reaction Mo(N(CH3)2)2* + O* → Mo(CH3NCH2)(N(CH3)2)* + OH* on Mo(110)
functional: optB88-vdW//rev-vdW-DF2
remark: this method puts whole depositions too far uphill
reaction energy (each species adsorbed separately): 0.48 eV

bare (001) face of TiSi2 in the C54 structure (Strukturbericht notation), reaction Hf(NMe2)4 → Hf(NMe2)3* + NMe2* (Hf(NMe2)4 = tetrakis(dimethylamido)hafnium) at a full inhibitor layer of acetylacetone (enol) (bound by Hacac → C5H7O2* + H*; 2.6 per nm²), 1.57 nm² supercell
functional: optB88-vdW//r2SCAN+rVV10
remark: not checked against measurements; the slab has a lower form
reaction energy (from the separated reactants to the adsorbed products): 2.22 eV

Cu (111), bare, reaction triazole → C2H2N3* + H* (by C-H scission; triazole = 1,2,4-triazole), 0.88 nm² supercell
functional: rev-vdW-DF2//r2SCAN+rVV10
remark: not checked against measurements
reaction energy (from the separated reactants to the adsorbed products): -0.47 eV

elementary step HCN* → CH* + N* on C-covered Ir(111) with 3.9 preadsorbed C atoms per nm², surface cell area 1.03 nm²
functional: rev-vdW-DF2
remark: not checked against measurements; the search may have missed a lower arrangement of the layer
reaction energy (each species adsorbed separately): -0.24 eV

the reaction Al(CH3CH(CH2)CH3)I2* → AlI2* + CH3CH(CH2)CH3* on Al-terminated Al3Ti(110)
functional: r2SCAN+rVV10//rev-vdW-DF2
remark: this method puts whole depositions too far uphill; an adsorbate has partly split
reaction energy (each species adsorbed separately): 0.26 eV

amorphous SiO2 surface with an OH density of 4.1 nm⁻², reaction O-[C3H9Si]* + HfI4 → O-HfI3* + [C3H9Si]I at a full inhibitor layer of (dimethylamino)trimethylsilane (bound by SiMe3(NMe2) + H* → SiC3H9* + C2H7N; 2.8 per nm²), less one molecule per cell,, 1.45 nm² supercell
functional: r2SCAN+rVV10
remark: not checked against measurements; one patch of a glass that a learned potential made; the slab has a lower form
reaction energy (from the separated reactants to the adsorbed products): -0.29 eV
reaction energy (from the separated reactants to the separated products): -0.40 eV

CH3N* → CH2N* + H* on Al/Rh-terminated RhAl(110)
functional: rev-vdW-DF2
remark: not checked against measurements
reaction energy (each species adsorbed separately): 0.00 eV

CH3CHCH2* → CH3CHCH* + H* on Co/Si-terminated CoSi2(110)
functional: optB88-vdW//rev-vdW-DF2
remark: not checked against measurements
reaction energy (each species adsorbed separately): 0.31 eV

surface step CHCCHCCCH* + O* → CHCCCHCC* + OH* on the (10-11) face of ruthenium
functional: rev-vdW-DF2
remark: not checked against measurements
reaction energy (each species adsorbed separately): 0.53 eV

the reaction Co(CH2CHCH2)(CO)2* → Co(CH2CHCH2)(CO)* + CO* on Co/Si-terminated CoSi(100)
functional: RPBE//rev-vdW-DF2
remark: this method puts whole depositions too far uphill
reaction energy (each species adsorbed separately): -0.75 eV

hydroxylated rutile SnO2(110) with 4.7 terminal OH and 4.7 μ-OH per nm², reaction O-H* + GaEt3 → O-GaEt2* + C2H6 (first ligand exchange), 1.29 nm² surface cell
functional: RPBE//r2SCAN+rVV10
remark: not checked against measurements; other bonds change too; sensitive to the slab's thickness
reaction energy (from the separated reactants to the separated products): -1.11 eV
reaction energy (from the separated reactants to the adsorbed products, before desorption): -0.97 eV
desorption energy of the gaseous product: -0.15 eV

cleavage of surface-bound SiI3N(C(CH3)(NCH3))(CH3) into SiI2N(C(CH3)(NCH3))(CH3) and I adsorbates on MnP-type RhSi(011) with silicon termination (lattice constants b < a < c)
functional: RPBE//rev-vdW-DF2
remark: not checked against measurements; a lower, chelated state may have been missed
reaction energy (each species adsorbed separately): -1.64 eV

OH/NH-covered β-Si3N4(0001), with 6.0 OH nm⁻² and 6.0 NH nm⁻², reaction O-H* + Ru(EtCp)2 → O-Ru(EtCp)* + EtCpH (Ru(EtCp)2 = bis(ethylcyclopentadienyl)ruthenium), 1.50 nm² supercell
functional: optB88-vdW//r2SCAN+rVV10
remark: not checked against measurements; the slab has a lower form
reaction energy (from the separated reactants to the adsorbed products): 0.33 eV
reaction energy (from the separated reactants to the separated products): 1.72 eV
reaction energy (from the separated reactants to the separated products, with the surface annealed): 1.64 eV
desorption energy of the gaseous product: 1.39 eV

bond scission of adsorbed CHCNH2 that gives CCNH2* and H* on cobalt (0001)
functional: rev-vdW-DF2
remark: not checked against measurements
reaction energy (each species adsorbed separately): 0.22 eV

amorphous HfO2 surface with an OH density of 6.7 nm⁻², reaction O-H* + AlMe2(OiPr) → O-AlMe2* + iPrOH (AlMe2(OiPr) = isopropoxodimethylaluminium), 1.19 nm² supercell
functional: rev-vdW-DF2//r2SCAN+rVV10
remark: not checked against measurements; one patch of a glass that a learned potential made
reaction energy (from the separated reactants to the adsorbed products): -2.01 eV
reaction energy (from the separated reactants to the separated products): -1.48 eV
desorption energy of the gaseous product: 0.53 eV

amorphous Al2O3 surface with an OH density of 7.2 nm⁻², reaction MoF6 → MoF5* + F* at a full inhibitor layer of butylphosphonic acid (bound by BuPO3H2 + OH* → PC4H10O3* + H2O; 5.4 per nm²), less one molecule per cell,, 1.11 nm² supercell
functional: rev-vdW-DF2//r2SCAN+rVV10
remark: not checked against measurements; one patch of a glass that a learned potential made; the reference layer relaxed to a lower form; the slab has a lower form
reaction energy (from the separated reactants to the adsorbed products): -0.88 eV

Br loss from adsorbed MoO2(NH2)Br2 to give MoO2(NH2)Br* and Br* on β-Mo2N(001) with Mo/N termination
functional: r2SCAN+rVV10//rev-vdW-DF2
remark: this method puts whole depositions too far uphill
reaction energy (each species adsorbed separately): -1.35 eV

fragmentation of cyclo[CH(SiI)CHCHCHCH] into Cp and SiI (all species adsorbed) on the (210) plane of TiSi (Si termination, axes ordered b < c < a)
functional: optB88-vdW//rev-vdW-DF2
remark: not checked against measurements
reaction energy (each species adsorbed separately): -0.20 eV

the reaction WCl6* + SiH3* → WCl5* + SiH3Cl* on Si-terminated tetragonal WSi2(112)
functional: rev-vdW-DF2
remark: this method puts whole depositions too far uphill
reaction energy (each species adsorbed separately): -0.33 eV

amorphous Ta2O5 surface with an OH density of 4.7 nm⁻², reaction O-H* + Ru(EtCp)2 → O-Ru(EtCp)* + EtCpH (Ru(EtCp)2 = bis(ethylcyclopentadienyl)ruthenium) at a full inhibitor layer of butylphosphonic acid (bound by BuPO3H2 + OH* → PC4H10O3* + H2O; 4.7 per nm²), less one molecule per cell,, 1.27 nm² supercell
functional: optB88-vdW//r2SCAN+rVV10
remark: not checked against measurements; one patch of a glass that a learned potential made; the reference layer relaxed to a lower form; the separated products may be too high; the slab has a lower form
reaction energy (from the separated reactants to the separated products): 1.60 eV

biaxially strained (+3.0%) clean Si(001)-(2×1), reaction P (second layer) + Si (top layer) → P (top layer) + Si (second layer) (direct exchange between the top two layers; the two bonded atoms swap places directly, with no adatom or vacancy to help), 2.51 nm² surface cell
functional: HSE06-D3(BJ)//r2SCAN+rVV10
remark: not checked against measurements; a bare dimer is flat rather than buckled in some state; its electronic state is in doubt; on this stretched face a flat dimer may be lower
reaction energy: -0.66 eV

W (110), bare, reaction [C5H4N]* + MoO2Cl2 → Cl* + [C5H4N]MoO2Cl* at a full inhibitor layer of pyridine (bound by pyridine → C5H4N* + ½ H2; 4.7 per nm²), less one molecule per cell,, 1.48 nm² supercell
functional: optB88-vdW//r2SCAN+rVV10
remark: not checked against measurements
reaction energy (from the separated reactants to the adsorbed products): -1.98 eV

H-precovered GaN(0001), reaction site excepted, reaction CH3* + H* → CH4(g) (recombinative desorption) at two neighbouring top atoms (B-CH3 and Ga-H), H-covered to 0.75 monolayer, 1.05 nm² periodic surface cell
functional: r2SCAN+rVV10
remark: not checked against measurements
reaction energy (to the separated products): 1.48 eV
reaction energy (to the adsorbed products, before desorption): 1.17 eV
desorption energy of the gaseous product: 0.31 eV

amorphous WO3 with 4.1 OH per nm² (a model of tungsten's native oxide), reaction O-H* + Mo(C6H6)2 → O-Mo(C6H6)(C6H6·H)*, 1.46 nm² cell
functional: rev-vdW-DF2//r2SCAN+rVV10
remark: not checked against measurements; a structure isn't fully relaxed; one patch of a glass that a learned potential made
reaction energy (from the separated reactants to the adsorbed products): -0.92 eV

dissociation of adsorbed RuHF4 into RuF4* and H* on Al-terminated RuAl(100)
functional: RPBE//rev-vdW-DF2
remark: this method puts whole depositions too far uphill
reaction energy (each species adsorbed separately): -0.25 eV

the reaction HI* + O* → OH* + I* on Si-terminated IrSi(011) (axes b < a < c)
functional: rev-vdW-DF2
remark: not checked against measurements
reaction energy (each species adsorbed separately): -2.43 eV

the reaction C2H4* → CH2CH* + H* on Si-terminated tetragonal MoSi2(112)
functional: optB88-vdW//rev-vdW-DF2
remark: not checked against measurements
reaction energy (each species adsorbed separately): 0.11 eV

bare ZrO2(-111) slab of the monoclinic polymorph, reaction Hf(NEtMe)4 → Hf(NEtMe)3* + NEtMe* (dissociative adsorption), 1.33 nm² surface cell
functional: RPBE//r2SCAN+rVV10
remark: not checked against measurements
reaction energy (from the separated reactants to the product): 1.14 eV
reaction energy (from the separated reactants to the product, at the best site found): 0.22 eV

a-SiBCN containing 8 at.% H (Si28B24N54C8H10 cell), reaction Si-C + HF → Si-F + H-C of one molecule with one Si-C bond, attack at Si with 2 N and 2 C nearest neighbors, breaking a typical 2.01 Å bond to C, which has 4 Si neighbors and bond angles of 91°, 115° and 117° with that bond
functional: r2SCAN+rVV10
remark: this method missed its lab check on reaction energies; the glass is a bond-switching model; this glass's gap and easiest reactions may be those of defects; the molecule splits at another bond first
reaction energy (from the free gas and the empty glass, negative if favourable): 0.28 eV

dissociation of adsorbed SiBrCl2 into SiBrCl* and Cl* on Si-terminated TaSi2(10-12)
functional: RPBE//rev-vdW-DF2
remark: not checked against measurements
reaction energy (each species adsorbed separately): -0.22 eV

strained Si(001)-2x1:H (+3.0% in-plane, negative for compression), reaction SiH2(g) + H* → SiH3* (insertion in a surface bond) at a surface Si atom, 2.51 nm² surface cell
functional: ωB97M-V//r2SCAN+rVV10 with a CCSD(T) cluster correction
remark: not checked against measurements; a structure isn't fully relaxed
reaction energy (from the separated reactants to the product): -2.74 eV

surface reaction CH3F* → CH3* + F* on the Si-terminated PtSi(011) surface (axes b < a < c)
functional: rev-vdW-DF2
remark: not checked against measurements
reaction energy (each species adsorbed separately): -3.27 eV